Crystal & Space group & Case & Functional & Result \\
\hline
tetragonal La$_2$NiP$_2$ & I4/mmm & ε$_{biax}$ = +3% in the (100) plane & PBEsol+DMFT & maximum long-time d-shell magnetic moment in the paramagnetic phase 0.253 μ_B; largest instantaneous d-shell magnetic moment 0.986 μ_B; mass enhancement m*/m 1.351 \\
orthorhombic FePt$_3$B$_2$ & Fmm2 & fixed FeNi$_3$B$_2$ cell & PBEsol+DMFT & maximum long-time d-shell magnetic moment in the paramagnetic phase 0.562 μ_B; largest instantaneous d-shell magnetic moment 1.782 μ_B; mass enhancement m*/m 1.528 \\
orthorhombic Hf$_3$Mn$_2$In & Cmmm & fixed Hf$_3$Ti$_2$In cell & PBEsol+DMFT & maximum long-time d-shell magnetic moment in the paramagnetic phase 3.316 μ_B; largest instantaneous d-shell magnetic moment 3.536 μ_B \\
orthorhombic TiV$_2$SiC$_4$ & Pmm2 & - & PBEsol+DMFT & maximum long-time d-shell magnetic moment in the paramagnetic phase 0.128 μ_B; largest instantaneous d-shell magnetic moment 1.673 μ_B; mass enhancement m*/m 1.144 \\
cubic TiPdNiAl & F$\bar{4}$3m & - & PBEsol+DMFT & maximum long-time d-shell magnetic moment in the paramagnetic phase 0.172 μ_B; largest instantaneous d-shell magnetic moment 1.599 μ_B; mass enhancement m*/m 1.272 \\
trigonal RhPt$_2$ & P$\bar{3}$m1 & - & PBEsol+DMFT & maximum long-time d-shell magnetic moment in the paramagnetic phase 0.241 μ_B; largest instantaneous d-shell magnetic moment 1.307 μ_B; mass enhancement m*/m 1.128 \\
orthorhombic Ta$_2$PtPd & Cmmm & ε$_{biax}$ = +0.5% in the (001) plane & PBEsol+DMFT & maximum long-time d-shell magnetic moment in the paramagnetic phase 0.036 μ_B; largest instantaneous d-shell magnetic moment 0.826 μ_B; mass enhancement m*/m 1.009 \\
rhombohedral ZrTiCSe & R3m & - & PBEsol+DMFT & maximum long-time d-shell magnetic moment in the paramagnetic phase 0.058 μ_B; largest instantaneous d-shell magnetic moment 1.550 μ_B; mass enhancement m*/m 1.104 \\
cubic Rb$_3$RhH$_6$ & Fm$\bar{3}$m & -0.8% [110] uniaxial strain & PBEsol+DMFT & maximum long-time d-shell magnetic moment in the paramagnetic phase 0.000 μ_B; largest instantaneous d-shell magnetic moment 1.055 μ_B \\
orthorhombic W$_2$Mo & Fmmm & - & PBEsol+DMFT & maximum long-time d-shell magnetic moment in the paramagnetic phase 0.077 μ_B; largest instantaneous d-shell magnetic moment 1.729 μ_B; mass enhancement m*/m 1.038 \\
orthorhombic NbW$_3$ & Immm & under 8 GPa & PBEsol+DMFT & maximum long-time d-shell magnetic moment in the paramagnetic phase 0.048 μ_B; largest instantaneous d-shell magnetic moment 1.697 μ_B; mass enhancement m*/m 1.017 \\
tetragonal Sc$_2$FeCuCo$_4$C$_2$ & I4/mmm & - & PBEsol+DMFT & maximum long-time d-shell magnetic moment in the paramagnetic phase 0.420 μ_B; largest instantaneous d-shell magnetic moment 1.780 μ_B; mass enhancement m*/m 1.462 \\